Q: What does harmonic transition-state theory on RPBE//rev-vdW-DF2 give for cleavage of hydrogen from surface-bound HCO, with CO and H both staying adsorbed, on Mo5Si3(110) terminated by silicon?
A: The log10 of the forward rate constant in s⁻¹ (200 °C) is 7.4, the log10 of the forward rate constant in s⁻¹ (300 °C) is 8.4, the log10 of the forward rate constant in s⁻¹ (400 °C) is 9.2 and the log10 of the backward rate constant in s⁻¹ (300 °C, per site at unit coverages) is -1.3.

Q: What does harmonic transition-state theory on optB88-vdW//rev-vdW-DF2 give for the SiCl3N(C(CH3)(NCH3))(CH3)* → Me-amd* + SiCl3* step on NiSi(010) (Ni/Si termination, axes b < a < c) (Me-amd: N,N'-dimethylacetamidinate) (remark: the same calculation in rev-vdW-DF2 missed its lab check on barriers; a lower, chelated state may have been missed; the saddle is mainly another motion than the bond's breaking)?
A: The log10 of the forward rate constant in s⁻¹ (200 °C) is 0.1, the log10 of the forward rate constant in s⁻¹ (300 °C) is 2.3 and the log10 of the forward rate constant in s⁻¹ (400 °C) is 3.8.

Q: What does harmonic transition-state theory on rev-vdW-DF2 give for the splitting of adsorbed Si3H8 into adsorbed SiH3SiH2SiH2 and one hydrogen adatom on Si-terminated NiSi2(111) with silicon predeposited at an areal density of 15.6 atoms/nm² (1.15 nm² cell) (remark: this method missed its lab check on clean surfaces' barriers)?
A: The log10 of the forward rate constant in s⁻¹ (200 °C) is 4.8, the log10 of the forward rate constant in s⁻¹ (300 °C) is 6.1, the log10 of the forward rate constant in s⁻¹ (400 °C) is 6.9 and the log10 of the reaction probability per collision from the gas (300 °C) is -6.7.

Q: What does harmonic transition-state theory on RPBE//rev-vdW-DF2 give for the reaction SiBrI* → SiBr* + I* on Sc/Si-terminated ScSi(010) (axes c < a < b) (remark: no saddle was found on the path; further bonds break past the saddle)?
A: The log10 of the forward rate constant in s⁻¹ (200 °C) is 11.7, the log10 of the forward rate constant in s⁻¹ (300 °C) is 12.0 and the log10 of the forward rate constant in s⁻¹ (400 °C) is 12.3.

Task: estimate the harmonic transition-state theory on optB88-vdW//rev-vdW-DF2 result for (CH3)2NNH2* dissociation into N(CH3)2* and NH2* on F-precovered Mo(110) (10.7 F/nm²) (1.12 nm² cell) (remark: the same calculation in rev-vdW-DF2 missed its lab check on clean surfaces' barriers; the layer rearranges into a higher form than its reference, and a lower one may exist; the layer has a lower arrangement that the search missed; may be too fast, as any rise to the separated fragments isn't counted).
Answer: log10 of the forward rate constant in s⁻¹ (200 °C) 8.7, log10 of the forward rate constant in s⁻¹ (300 °C) 9.6 and log10 of the forward rate constant in s⁻¹ (400 °C) 10.2

Q: What does harmonic transition-state theory on optB88-vdW//rev-vdW-DF2 give for NH3* + Cl* → NH2* + HCl* over Ru(0001) at an Cl precoverage of 5.9 per nm² (1.02 nm² cell) (remark: the same calculation in rev-vdW-DF2 missed its lab check on clean surfaces' barriers)?
A: The log10 of the forward rate constant in s⁻¹ (200 °C, per site at unit coverages) is -8.0, the log10 of the forward rate constant in s⁻¹ (300 °C, per site at unit coverages) is -4.5, the log10 of the forward rate constant in s⁻¹ (400 °C, per site at unit coverages) is -2.0 and the log10 of the backward rate constant in s⁻¹ (300 °C, per site at unit coverages) is 7.8.

Task: estimate the harmonic transition-state theory on rev-vdW-DF2 result for the reaction Al(N(CH3)2)F* → Al(N(CH3)2)* + F* on Al-terminated D023-ZrAl3(110) (remark: this method missed its lab check on barriers).
Answer: log10 of the forward rate constant in s⁻¹ (200 °C) 5.1, log10 of the forward rate constant in s⁻¹ (300 °C) 6.4, log10 of the forward rate constant in s⁻¹ (400 °C) 7.4 and log10 of the backward rate constant in s⁻¹ (300 °C, per site at unit coverages) 10.9

Q: What does harmonic transition-state theory on rev-vdW-DF2 give for Al(N(CH3)2)(Me-amd)* → Al(N(CH3)2)* + Me-amd* on the Al/Ru-terminated RuAl(110) surface (Me-amd: N,N'-dimethylacetamidinate) (remark: this method missed its lab check on barriers)?
A: The log10 of the forward rate constant in s⁻¹ (200 °C) is 6.1, the log10 of the forward rate constant in s⁻¹ (300 °C) is 7.2, the log10 of the forward rate constant in s⁻¹ (400 °C) is 8.0 and the log10 of the backward rate constant in s⁻¹ (300 °C, per site at unit coverages) is 9.8.

Task: estimate the harmonic transition-state theory on rev-vdW-DF2 result for the reaction Al(C2H5)3* → Al(C2H5)2* + C2H5* on Al-terminated Al3Ti(110) precovered with 2.9 CH3CH(CH3)O per nm² (1.4 nm² cell) (remark: this method missed its lab check on clean surfaces' barriers; an adsorbed state may be short-lived; the layer rearranges into a lower form than its reference; may be too fast, as any rise to the separated fragments isn't counted).
Answer: log10 of the forward rate constant in s⁻¹ (200 °C) 7.5, log10 of the forward rate constant in s⁻¹ (300 °C) 8.0 and log10 of the forward rate constant in s⁻¹ (400 °C) 8.4

Task: estimate the harmonic transition-state theory on r²SCAN+rVV10//rev-vdW-DF2 result for HCOOH* dissociation into HCO* and OH* on F-precovered Rh(111) (9.9 F/nm²) (1.01 nm² cell) (remark: the same calculation in rev-vdW-DF2 missed its lab check on clean surfaces' barriers; the layer rearranges into a higher form than its reference, and a lower one may exist; the slab's lower magnetic state isn't used).
Answer: log10 of the forward rate constant in s⁻¹ (200 °C) -6.8, log10 of the forward rate constant in s⁻¹ (300 °C) -3.3, log10 of the forward rate constant in s⁻¹ (400 °C) -0.9, log10 of the backward rate constant in s⁻¹ (300 °C, per site at unit coverages) 5.0 and log10 of the reaction probability per collision from the gas (300 °C, if the layer doesn't block it) -6.4

Task: estimate the harmonic transition-state theory on rev-vdW-DF2 result for the reaction Mo(cyclo[CCHCHCHCH])* → Mo* + cyclo[CCHCHCHCH]* on Si-terminated hexagonal MoSi2(10-11) (remark: this method missed its lab check on barriers; DFT didn't follow the whole path).
Answer: log10 of the forward rate constant in s⁻¹ (200 °C) -8.9, log10 of the forward rate constant in s⁻¹ (300 °C) -5.0, log10 of the forward rate constant in s⁻¹ (400 °C) -2.2 and log10 of the backward rate constant in s⁻¹ (300 °C, per site at unit coverages) 8.0

Q: What does harmonic transition-state theory on optB88-vdW//rev-vdW-DF2 give for the reaction Al(CH3)2Cl* → Al(CH3)2* + Cl* on Al-terminated γ-TiAl(110) precovered with 17.5 Al per nm² (1.37 nm² cell) (remark: the same calculation in rev-vdW-DF2 missed its lab check on clean surfaces' barriers; an adsorbed state may be short-lived; may be too fast, as any rise to the separated fragments isn't counted)?
A: The log10 of the forward rate constant in s⁻¹ (200 °C) is 10.4, the log10 of the forward rate constant in s⁻¹ (300 °C) is 11.0 and the log10 of the forward rate constant in s⁻¹ (400 °C) is 11.4.

Q: What does harmonic transition-state theory on r²SCAN+rVV10//rev-vdW-DF2 give for Rh(CH2CHCH2)(CO)2(ads) → Rh(CH2CHCH)(CO)2(ads) + H(ads) on Si-terminated RhSi(011), MnP structure with axes b < a < c, at an Rh precoverage of 20.2 nm⁻² (1.58 nm² cell) (remark: the same calculation in rev-vdW-DF2 missed its lab check on clean surfaces' barriers; an adsorbed state may be short-lived; it may split as it lands; the barrier may be too high, as the path starts above the reactants' lowest state; may be too fast, as any rise to the separated fragments isn't counted)?
A: The log10 of the forward rate constant in s⁻¹ (200 °C) is 5.5, the log10 of the forward rate constant in s⁻¹ (300 °C) is 7.0 and the log10 of the forward rate constant in s⁻¹ (400 °C) is 8.0.

Task: estimate the harmonic transition-state theory on r²SCAN+rVV10//rev-vdW-DF2 result for the reaction Ir(cyclo[CCH2CH2CHCHCH2CH2CH])(EtCp)* → Ir(EtCp)* + cyclo[CCH2CH2CHCHCH2CH2CH]* on Ir(211) (remark: the same calculation in rev-vdW-DF2 missed its lab check on barriers; an adsorbate's ring lies on the surface, and has nearly left its metal; the saddle has no imaginary mode on a rigid slab).
Answer: log10 of the forward rate constant in s⁻¹ (200 °C) 11.0, log10 of the forward rate constant in s⁻¹ (300 °C) 11.3, log10 of the forward rate constant in s⁻¹ (400 °C) 11.6 and log10 of the backward rate constant in s⁻¹ (300 °C, per site at unit coverages) 6.6

Task: estimate the harmonic transition-state theory on RPBE//rev-vdW-DF2 result for the loss of one H atom from adsorbed CH2CCH2 to the Hf/N-terminated HfN(100) surface, leaving CH2CCH* and H*.
Answer: log10 of the forward rate constant in s⁻¹ (200 °C) 2.3, log10 of the forward rate constant in s⁻¹ (300 °C) 4.3, log10 of the forward rate constant in s⁻¹ (400 °C) 5.7, log10 of the backward rate constant in s⁻¹ (300 °C, per site at unit coverages) 3.1 and log10 of the reaction probability per collision from the gas (300 °C) -2.3

Task: estimate the harmonic transition-state theory on RPBE//rev-vdW-DF2 result for the reaction Al(C2H5)3* → Al(C2H5)2* + C2H5* on Al/Ni-terminated NiAl(110) precovered with 3.0 Me-amd per nm² (1.64 nm² cell, Me-amd: N,N'-dimethylacetamidinate) (remark: the barrier may be too high, as the path starts above the reactants' lowest state; may be too fast, as any rise to the separated fragments isn't counted; the reactant is unbound in this method, so this means little).
Answer: log10 of the forward rate constant in s⁻¹ (200 °C) -41.0, log10 of the forward rate constant in s⁻¹ (300 °C) -32.3 and log10 of the forward rate constant in s⁻¹ (400 °C) -26.2

Task: estimate the harmonic transition-state theory on optB88-vdW//rev-vdW-DF2 result for the reaction SiBr2Cl2* → SiBr2Cl* + Cl* on Si-terminated HfSi(210) (axes b < c < a) (remark: the same calculation in rev-vdW-DF2 missed its lab check on barriers; the saddle is mainly another motion than the bond's breaking).
Answer: log10 of the forward rate constant in s⁻¹ (200 °C) 9.7, log10 of the forward rate constant in s⁻¹ (300 °C) 10.2, log10 of the forward rate constant in s⁻¹ (400 °C) 10.5, log10 of the backward rate constant in s⁻¹ (300 °C, per site at unit coverages) -11.2 and log10 of the reaction probability per collision from the gas (300 °C) 0.0

Task: estimate the harmonic transition-state theory on optB88-vdW//rev-vdW-DF2 result for the reaction Cu(P(CH3)3)(Cp)* → Cu(cyclo[CCHCHCHCH])(P(CH3)3)* + H* on Al-terminated θ-CuAl2(001) precovered with 6.6 CH3 per nm² (1.83 nm² cell) (remark: the same calculation in rev-vdW-DF2 missed its lab check on clean surfaces' barriers; the surface itself rearranges; the layer rearranges into a higher form than its reference, and a lower one may exist; may be too fast, as any rise to the separated fragments isn't counted).
Answer: log10 of the forward rate constant in s⁻¹ (200 °C) 0.8, log10 of the forward rate constant in s⁻¹ (300 °C) 2.7 and log10 of the forward rate constant in s⁻¹ (400 °C) 4.0

Task: estimate the harmonic transition-state theory on rev-vdW-DF2 result for the surface reaction SiH3Cl* → SiH3* + Cl* over Si-terminated NbSi2(10-12) with a preadsorbed Cl density of 9.1 per nm² (1.53 nm² cell) (remark: this method missed its lab check on clean surfaces' barriers; the surface itself rearranges; the layer rearranges into a lower form than its reference; an adsorbed state may be short-lived; the layer has a lower arrangement that the search missed; the barrier may be too high, as the path starts above the reactants' lowest state; counts from the reactant's rearranged layer; the top may be too high, as its layer is in a higher form than the reactant's; the search may have missed a lower arrangement of the layer; may include a further rebuilding of the surface).
Answer: log10 of the forward rate constant in s⁻¹ (200 °C) -15.4, log10 of the forward rate constant in s⁻¹ (300 °C) -10.8 and log10 of the forward rate constant in s⁻¹ (400 °C) -7.6

Q: What does harmonic transition-state theory on r²SCAN+rVV10//rev-vdW-DF2 give for SiH4* → SiH3* + H* on a RuSi(110) slab (CsCl type, Ru/Si-terminated) with a preadsorbed O coverage of 13.4 nm⁻² (0.97 nm² cell) (remark: the same calculation in rev-vdW-DF2 missed its lab check on clean surfaces' barriers; the surface itself rearranges; the layer rearranges into a lower form than its reference; it may split as it lands; the layer has a lower arrangement that the search missed; counts from the reactant's rearranged layer; the top may be too high, as its layer is in a higher form than the reactant's; may include a further rebuilding of the surface; DFT didn't follow the whole path; an earlier saddle may be higher)?
A: The log10 of the forward rate constant in s⁻¹ (200 °C) is 7.6, the log10 of the forward rate constant in s⁻¹ (300 °C) is 8.2 and the log10 of the forward rate constant in s⁻¹ (400 °C) is 8.5.

Q: What does harmonic transition-state theory on RPBE//rev-vdW-DF2 give for the elementary step *SiFI3 → *SiI3 + *F on the Si/Ti-terminated (131) facet of TiSi2 (C54 structure, a < b < c) (remark: an adsorbate has partly split; close to its periodic image, so may depend on the cell's size; the path may rise further; it probably has a faster way to split; only an estimate, as no saddle converged)?
A: The log10 of the forward rate constant in s⁻¹ (200 °C) is 5.0, the log10 of the forward rate constant in s⁻¹ (300 °C) is 6.3 and the log10 of the forward rate constant in s⁻¹ (400 °C) is 7.1.

Q: What does harmonic transition-state theory on optB88-vdW//rev-vdW-DF2 give for the reaction Co(tmeda)Cl2* + AlCl3* → Co(tmeda)Cl* + AlCl4* on Al/Co-terminated CoAl(110) (tmeda: tetramethylethylenediamine) (remark: the same calculation in rev-vdW-DF2 missed its lab check on barriers; the program warned about an electronic state; a lower minimum lies just before the saddle; only an estimate, as no saddle converged; further bonds break past the saddle)?
A: The log10 of the forward rate constant in s⁻¹ (200 °C, per site at unit coverages) is 6.7, the log10 of the forward rate constant in s⁻¹ (300 °C, per site at unit coverages) is 7.4 and the log10 of the forward rate constant in s⁻¹ (400 °C, per site at unit coverages) is 8.0.

Q: What does harmonic transition-state theory on RPBE//rev-vdW-DF2 give for the reaction CH3N(CH3)CH2CH* → CH3N(CH3)CHCH* + H* on Co/Si-terminated CoSi2(110)?
A: The log10 of the forward rate constant in s⁻¹ (200 °C) is 5.2, the log10 of the forward rate constant in s⁻¹ (300 °C) is 6.6, the log10 of the forward rate constant in s⁻¹ (400 °C) is 7.6 and the log10 of the backward rate constant in s⁻¹ (300 °C, per site at unit coverages) is 3.8.

Task: estimate the harmonic transition-state theory on RPBE//rev-vdW-DF2 result for the NH3* + I* → NH2* + HI* step on the (001) facet of the η2 phase of CuAl with Al/Cu termination, Miller indices referred to axes b < c < a (remark: a lower minimum lies just before the saddle).
Answer: log10 of the forward rate constant in s⁻¹ (200 °C, per site at unit coverages) -4.4, log10 of the forward rate constant in s⁻¹ (300 °C, per site at unit coverages) -1.2 and log10 of the forward rate constant in s⁻¹ (400 °C, per site at unit coverages) 1.1

Q: What does harmonic transition-state theory on optB88-vdW//rev-vdW-DF2 give for the reaction MoO2Cl2* + H* → MoO2Cl* + HCl* on Si-terminated Mo3Si(110) precovered with 14.8 H per nm² (1.35 nm² cell) (remark: the same calculation in rev-vdW-DF2 missed its lab check on clean surfaces' barriers; the layer rearranges into a higher form than its reference, and a lower one may exist; an adsorbed state may be short-lived; may be too fast, as any rise to the separated fragments isn't counted)?
A: The log10 of the forward rate constant in s⁻¹ (200 °C, per site at unit coverages) is 3.2, the log10 of the forward rate constant in s⁻¹ (300 °C, per site at unit coverages) is 5.1 and the log10 of the forward rate constant in s⁻¹ (400 °C, per site at unit coverages) is 6.4.

Q: What does harmonic transition-state theory on rev-vdW-DF2 give for the surface reaction SiHOC(CH3)(CHC(CH3)(O))_ads → acac_ads + SiH_ads on Pt(111) (acac: acetylacetonate) (remark: this method missed its lab check on barriers)?
A: The log10 of the forward rate constant in s⁻¹ (200 °C) is 3.7, the log10 of the forward rate constant in s⁻¹ (300 °C) is 5.5, the log10 of the forward rate constant in s⁻¹ (400 °C) is 6.7 and the log10 of the backward rate constant in s⁻¹ (300 °C, per site at unit coverages) is 11.2.

Q: What does harmonic transition-state theory on RPBE//rev-vdW-DF2 give for Ti(CH3)Cl2* dissociation into TiCl2* and CH3* on the Si/Ti-terminated Ti5Si3(0001) surface (remark: the program warned about an electronic state)?
A: The log10 of the forward rate constant in s⁻¹ (200 °C) is 4.7, the log10 of the forward rate constant in s⁻¹ (300 °C) is 6.0, the log10 of the forward rate constant in s⁻¹ (400 °C) is 6.9 and the log10 of the backward rate constant in s⁻¹ (300 °C, per site at unit coverages) is 2.5.

Task: estimate the harmonic transition-state theory on rev-vdW-DF2 result for the reaction H2O2* → OOH* + H* on Ni(111) (remark: this method missed its lab check on barriers; only an estimate, as no saddle converged; a reactant or product has no intact minimum; further bonds break past the saddle).
Answer: log10 of the forward rate constant in s⁻¹ (200 °C) 8.7, log10 of the forward rate constant in s⁻¹ (300 °C) 9.3, log10 of the forward rate constant in s⁻¹ (400 °C) 9.7 and log10 of the reaction probability per collision from the gas (300 °C) -1.5

Task: estimate the harmonic transition-state theory on rev-vdW-DF2 result for the reaction SiCl4* → SiCl3* + Cl* on Ni-terminated δ-Ni2Si(100) (axes b < a < c) precovered with 2.9 PF3 per nm² (1.05 nm² cell) (remark: this method missed its lab check on clean surfaces' barriers; the layer rearranges into a higher form than its reference, and a lower one may exist; the saddle is mainly another motion than the bond's breaking).
Answer: log10 of the forward rate constant in s⁻¹ (200 °C) 7.1, log10 of the forward rate constant in s⁻¹ (300 °C) 8.0, log10 of the forward rate constant in s⁻¹ (400 °C) 8.6 and log10 of the backward rate constant in s⁻¹ (300 °C, per site at unit coverages) -2.3